DFT results

| Formula | Symmetry | Case | Theory | Remark | Result |
|---|---|---|---|---|---|
| amorphous multicomponent oxide with In, Ga and Zn cations in a mole ratio of 2:1:3 | - | In atom (with a share of the trapped electrons; neighbours O at 2.12, 2.18 and 2.23 Å; nearest metal In at 3.05 Å; 3.04 Å from the defect) at an O vacancy holding one H (charge -1; as H on metal; the missing O was bonded to 2 In and 2 Zn; nearest metals Zn at 1.8 Å, Zn at 1.9 Å, In at 2.4 Å, In at 3.1 Å and Zn at 3.5 Å) | LAK ΔSCF on r2SCAN geometries | not checked against measurements; a learned potential made the glass; the structure isn't a minimum in HSE06; it may ionize in a larger cell; metals trap two of the electrons, and in HSE06 such forms are almost never as stable as charge +1; without the cell's charged background, about 0.2 eV higher per unit of positive charge | core-level In 3d binding-energy shift (relative to its element's mean in the defect-free film) -0.44 eV |
| amorphous multicomponent oxide with In, Ga and Zn cations in a mole ratio of 3:2:1 | - | metal with a share of the trapped electrons at an O vacancy holding one H (charge -1; with two electrons trapped on metals) | r2SCAN ΔSCF | not checked against measurements; a learned potential made the glass; without the cell's charged background, about 0.2 eV higher per unit of positive charge; most sites may ionize in a larger cell; some sites include a lasting rearrangement of the glass; most sites are probably less stable than at charge +1 | core-level In 3d binding-energy shift (relative to its element's mean in the defect-free film, lowest of 39 sites where that is In) -1.01 eV; core-level In 3d binding-energy shift (relative to its element's mean in the defect-free film, highest of 39 sites where that is In) 0.00 eV; core-level In 3d binding-energy shift (relative to its element's mean in the defect-free film, mean over the 10 sites where it's bonded to 3 O) -0.45 eV; core-level In 3d binding-energy shift (relative to its element's mean in the defect-free film, mean over the 14 sites where it's bonded to 4 O) -0.43 eV; core-level In 3d binding-energy shift (relative to its element's mean in the defect-free film, mean over the 3 sites where it's bonded to 4 O and 1 H) -0.35 eV; core-level In 3d binding-energy shift (relative to its element's mean in the defect-free film, mean over the 10 sites where it's bonded to 5 O) -0.47 eV |
| amorphous InGaZn₄O₇ with an amorphous HfO₂ overlayer | - | In atom (bonded to 4 O at 2.15 to 2.28 Å; 1.9 Å from the defect's centre; 4.1 Å into the amorphous InGaZn4O7 from the interface) at an O vacancy (charge 0; 5.5 Å into the amorphous InGaZn4O7 from the interface) in a stack | r2SCAN ΔSCF on HSE06 geometries | atoms' shifts narrowly missed their lab check; one small model of the interface | core-level In 3d binding-energy shift (relative to the same atom without the defect) -0.11 eV |
| amorphous In₂O₃ with an amorphous HfO₂ overlayer | - | In atom (bonded to 4 O at 2.06 to 2.17 Å; 2.6 Å from the defect's centre; 3.0 Å into the amorphous In2O3 from the interface) at an O vacancy with 2 N in place of 2 O beside it (charge +2; 0.6 Å into the amorphous In2O3 from the interface) in a stack | PBEsol ΔSCF on HSE06 geometries | atoms' shifts narrowly missed their lab check; one small model of the interface; includes a wider rearrangement of the stack | core-level In 3d binding-energy shift (relative to the same atom without the defect) 0.70 eV; initial-state part of the In 3d shift (relative to the same atom without the defect) 0.75 eV; final-state (screening) part of the In 3d shift (relative to the same atom without the defect) -0.05 eV |
| amorphous In-Ga oxide (In:Ga = 2:1) | - | nearest metal to an H on metal at an O vacancy holding one H (charge +1) | r2SCAN ΔSCF | not checked against measurements; a learned potential made the glass; without the cell's charged background, about 0.2 eV higher per unit of positive charge; some sites include a lasting rearrangement of the glass | core-level In 3d binding-energy shift (relative to its element's mean in the defect-free film, mean over 10 sites where that is In) 0.19 eV; core-level In 3d binding-energy shift (relative to its element's mean in the defect-free film, lowest of 10 sites where that is In) -0.30 eV; core-level In 3d binding-energy shift (relative to its element's mean in the defect-free film, highest of 10 sites where that is In) 0.52 eV; core-level In 3d binding-energy shift (relative to its element's mean in the defect-free film, mean over the 3 sites where it's bonded to 4 O and 1 H) 0.18 eV; core-level In 3d binding-energy shift (relative to its element's mean in the defect-free film, mean over the 5 sites where it's bonded to 5 O and 1 H) 0.26 eV |
| low-density a-InGaZnO₄ model with ρ = 5.24 g·cm⁻³ | - | In atom (with a share of the trapped electrons; neighbours O at 2.10, 2.17, 2.20, 2.24 and 2.32 Å; nearest metal In at 2.86 Å; 1.98 Å from the defect) at an O vacancy with one H 2.6 Å away (charge -1; as H on metal; the missing O was bonded to 2 In and 2 Zn; the metals nearest to the vacant site are In at 1.6 Å, In at 2.0 Å, Zn at 2.2 Å, Zn at 2.3 Å and Ga at 3.4 Å) | LAK ΔSCF on r2SCAN geometries | not checked against measurements; a learned potential made the glass; metals trap two of the electrons, and in HSE06 such forms are almost never as stable as charge +1; without the cell's charged background, about 0.2 eV higher per unit of positive charge | core-level In 3d binding-energy shift (relative to its element's mean in the defect-free film) -0.71 eV |
| amorphous multicomponent oxide with In, Ga and Zn cations in a mole ratio of 2:1:1 | - | In atom (with a share of the trapped electrons; neighbours O at 2.18, 2.22, 2.24 and 2.34 Å; nearest metal In at 2.88 Å; 2.0 Å from the defect) at an O vacancy holding one H (charge -1; as H on metal; the missing O was bonded to 3 In and 1 Zn; nearest metals Zn at 1.7 Å, In at 1.9 Å, In at 2.0 Å, In at 2.4 Å and Ga at 3.7 Å) | r2SCAN ΔSCF | not checked against measurements; a learned potential made the glass; it may ionize in a larger cell; metals trap two of the electrons, and in HSE06 such forms are almost never as stable as charge +1; without the cell's charged background, about 0.2 eV higher per unit of positive charge | core-level In 3d binding-energy shift (relative to its element's mean in the defect-free film) -0.74 eV |
| non-crystalline In-Zn oxide of metal composition In:Zn = 5:1 | - | In atom (with a share of the trapped electrons; neighbours O at 2.11, 2.16, 2.34 and 2.53 Å; nearest metal In at 3.01 Å; 1.76 Å from the defect) at an O vacancy (charge 0; the missing O was bonded to 3 In; nearest metals In at 1.8 Å, In at 1.9 Å, In at 2.4 Å, Zn at 3.0 Å and In at 3.8 Å) | r2SCAN ΔSCF | not checked against measurements; a learned potential made the glass | core-level In 3d binding-energy shift (relative to its element's mean in the defect-free film) -0.36 eV |
| non-crystalline In-Zn oxide of metal composition In:Zn = 2:1 | - | In atom (neighbours O at 2.12, 2.12, 2.16, 2.17, 2.18 and 2.26 Å; nearest metal In at 3.10 Å), melt-quench model no. 4, without defects | r2SCAN ΔSCF | not checked against measurements; a learned potential made the glass | core-level In 3d binding-energy shift (relative to its element's mean in the defect-free film) -0.32 eV |
| amorphous multicomponent oxide with In, Ga and Zn cations in a mole ratio of 1:2:1 | - | metal with a share of the trapped electrons at an O vacancy (charge 0) | LAK ΔSCF on r2SCAN geometries | not checked against measurements; a learned potential made the glass; some sites include a lasting rearrangement of the glass | core-level In 3d binding-energy shift (relative to its element's mean in the defect-free film, mean over the 4 sites where it's bonded to 5 O) -0.55 eV; core-level Zn 2p binding-energy shift (relative to its element's mean in the defect-free film, mean over 5 sites where that is Zn) -0.07 eV; core-level Zn 2p binding-energy shift (relative to its element's mean in the defect-free film, lowest of 5 sites where that is Zn) -0.56 eV; core-level Zn 2p binding-energy shift (relative to its element's mean in the defect-free film, highest of 5 sites where that is Zn) 0.36 eV; scatter (1σ) of the core-level Zn 2p binding-energy shift (over 5 sites where that is Zn) 0.37 eV |
| ZB indium(III) phosphide | - | point defect Ir_In, charge +2, atom: In with 4 P at 2.54 to 2.66 Å, 4.1 Å from the defect | HSE06 ΔSCF on r2SCAN geometries | such values missed their lab check, which had only other elements; one k-point can split like atoms by about 0.3 eV | core-level In 3d binding-energy shift (relative to the perfect crystal) 0.45 eV |
| amorphous multicomponent oxide with In, Ga and Zn cations in a mole ratio of 3:1:1 | - | In atom (with a share of the trapped electrons; neighbours O at 2.12, 2.16, 2.31 and 2.39 Å; nearest metal Zn at 3.13 Å; 1.86 Å from the defect) at an O vacancy (charge 0; the missing O was bonded to 4 In; nearest metals In at 1.9 Å, In at 2.3 Å, In at 2.6 Å, In at 2.6 Å and In at 2.8 Å) | r2SCAN ΔSCF | not checked against measurements; a learned potential made the glass; it may ionize in a larger cell | core-level In 3d binding-energy shift (relative to its element's mean in the defect-free film) -0.58 eV |
| a-In₂O₃ | - | In atom (neighbours O at 2.08, 2.11, 2.14 and 2.33 Å; H at 1.81 Å; nearest metal In at 3.28 Å; 1.81 Å from the defect) at an O vacancy holding two H (charge 0; as two H on metals; the missing O was bonded to 4 In; nearest metals In at 2.0 Å, In at 2.2 Å, In at 2.3 Å, In at 2.4 Å and In at 3.3 Å) | LAK ΔSCF on r2SCAN geometries | not checked against measurements; a learned potential made the glass | core-level In 3d binding-energy shift (relative to its element's mean in the defect-free film) -0.16 eV |
| amorphous In-Ga-Zn oxide (In:Ga:Zn = 1:4:1) | - | In atom (neighbours O at 2.05, 2.08, 2.13, 2.22, 2.33 and 2.40 Å; nearest metal Ga at 3.06 Å), defect-free, quenched sample 5 | HSE06 ΔSCF on r2SCAN geometries | not checked against measurements; a learned potential made the glass | core-level In 3d binding-energy shift (relative to its element's mean in the defect-free film) 0.15 eV |
| non-crystalline In-Zn oxide of metal composition In:Zn = 1:2 | - | In atom (neighbours O at 2.06, 2.19, 2.22, 2.24 and 2.25 Å; H at 1.84 Å; nearest metal In at 3.02 Å; 1.84 Å from the defect) at an O vacancy holding two H (charge 0; as two H on metals; the missing O was bonded to 2 In and 2 Zn; nearest metals Zn at 1.9 Å, In at 2.4 Å, Zn at 2.6 Å, In at 2.8 Å and Zn at 3.0 Å) | HSE06 ΔSCF on r2SCAN geometries | not checked against measurements; a learned potential made the glass | core-level In 3d binding-energy shift (relative to its element's mean in the defect-free film) -0.47 eV |
| amorphous multicomponent oxide with In, Ga and Zn cations in a mole ratio of 10:1:1 | - | In atom (neighbours O at 2.10, 2.18, 2.21, 2.25 and 2.43 Å; H at 1.83 Å; nearest metal Zn at 3.14 Å; 1.83 Å from the defect) at an O vacancy holding two H (charge 0; as two H on metals; the missing O was bonded to 2 Ga and 1 Zn; nearest metals Ga at 1.6 Å, Ga at 2.1 Å, Zn at 2.1 Å, Ga at 3.2 Å and In at 3.5 Å) | HSE06 ΔSCF on r2SCAN geometries | not checked against measurements; a learned potential made the glass; includes a lasting rearrangement of the glass | core-level In 3d binding-energy shift (relative to its element's mean in the defect-free film) -0.28 eV |
| non-crystalline In-Ga oxide of metal composition In:Ga = 1:1 | - | In atom (with a share of the trapped electrons; neighbours O at 2.03, 2.11 and 2.27 Å; nearest metal In at 2.73 Å; 4.74 Å from the defect) at interstitial H (charge -1; as a hydroxyl; nearest metals Ga at 2.4 Å, Ga at 2.6 Å, Ga at 2.6 Å, In at 2.7 Å and In at 3.4 Å) | LAK ΔSCF on r2SCAN geometries | not checked against measurements; a learned potential made the glass; metals trap two of the electrons, and in HSE06 such forms are almost never as stable as charge +1; without the cell's charged background, about 0.2 eV higher per unit of positive charge | core-level In 3d binding-energy shift (relative to its element's mean in the defect-free film) -0.53 eV |
| amorphous In-Ga-Zn oxide (In:Ga:Zn = 5:1:6) | - | In atom (with a share of the trapped electrons; neighbours O at 2.11, 2.16, 2.22, 2.34 and 2.42 Å; nearest metal In at 2.90 Å; 2.87 Å from the defect) at interstitial H (charge -1; as a hydroxyl; nearest metals Zn at 2.3 Å, Zn at 2.4 Å, Zn at 2.5 Å, In at 2.9 Å and Zn at 2.9 Å) | HSE06 ΔSCF on r2SCAN geometries | not checked against measurements; a learned potential made the glass; it may ionize in a larger cell; metals trap two of the electrons, and in HSE06 such forms are almost never as stable as charge +1; includes a lasting rearrangement of the glass; without the cell's charged background, about 0.2 eV higher per unit of positive charge | core-level In 3d binding-energy shift (relative to its element's mean in the defect-free film) -0.47 eV |
| amorphous In-Zn oxide (In:Zn = 1:1) | - | In atom (with a share of the trapped electrons; neighbours O at 2.08, 2.12, 2.47 and 2.56 Å; nearest metal Zn at 2.54 Å; 1.86 Å from the defect) at an O vacancy holding one H (charge -1; as H on metal; the missing O was bonded to 1 In and 2 Zn; nearest metals Zn at 1.7 Å, In at 1.9 Å, Zn at 2.0 Å, Zn at 3.1 Å and Zn at 3.4 Å) | LAK ΔSCF on r2SCAN geometries | not checked against measurements; a learned potential made the glass; it may ionize in a larger cell; metals trap two of the electrons, and in HSE06 such forms are almost never as stable as charge +1; without the cell's charged background, about 0.2 eV higher per unit of positive charge | core-level In 3d binding-energy shift (relative to its element's mean in the defect-free film) -0.75 eV |
| amorphous In-Ga-Zn oxide (In:Ga:Zn = 2:1:2) | - | In atom (with a share of the trapped electrons; neighbours O at 2.21, 2.22, 2.34 and 2.64 Å; nearest metal Ga at 3.09 Å; 1.89 Å from the defect) at an O vacancy (charge 0; the missing O was bonded to 2 In and 1 Zn; nearest metals In at 1.9 Å, Zn at 2.3 Å, Zn at 2.6 Å, In at 2.7 Å and Zn at 3.2 Å) | r2SCAN ΔSCF | not checked against measurements; a learned potential made the glass; it may ionize in a larger cell | core-level In 3d binding-energy shift (relative to its element's mean in the defect-free film) -0.72 eV |
| wurtzite GaN | P63mc | Al on Ga's site next to In on Ga's site, charge 0, atom: In with 4 N at 2.11 Å, part of the defect | PBEsol ΔSCF on r2SCAN geometries | such values missed their lab check, which had only other elements | core-level In 3d binding-energy shift (relative to In on Ga's site at charge 0) 0.02 eV |
| non-crystalline In-Ga oxide of metal composition In:Ga = 3:1 | - | In atom (neighbours O at 2.07, 2.12, 2.17, 2.28, 2.29 and 2.39 Å; nearest metal In at 3.20 Å), melt-quench model no. 8, without defects | HSE06 ΔSCF on r2SCAN geometries | not checked against measurements; a learned potential made the glass | core-level In 3d binding-energy shift (relative to its element's mean in the defect-free film) -0.22 eV |
| non-crystalline In-Zn oxide of metal composition In:Zn = 1:3 | - | In atom (with a share of the trapped electrons; neighbours O at 2.14, 2.16, 2.17 and 2.22 Å; nearest metal In at 2.93 Å; 1.98 Å from the defect) at an O vacancy (charge 0; the missing O was bonded to 2 In and 1 Zn; nearest metals In at 2.0 Å, In at 2.1 Å, Zn at 2.6 Å, Zn at 2.8 Å and Zn at 3.4 Å) | HSE06 ΔSCF on r2SCAN geometries | not checked against measurements; a learned potential made the glass; it may ionize in a larger cell | core-level In 3d binding-energy shift (relative to its element's mean in the defect-free film) -0.65 eV |
| non-crystalline In-Ga oxide of metal composition In:Ga = 1:2 | - | In atom (neighbours O at 2.07, 2.07, 2.20, 2.28, 2.28 and 2.53 Å; nearest metal In at 3.02 Å), melt-quench model no. 8, without defects | LAK ΔSCF on r2SCAN geometries | not checked against measurements; a learned potential made the glass | core-level In 3d binding-energy shift (relative to its element's mean in the defect-free film) 0.51 eV |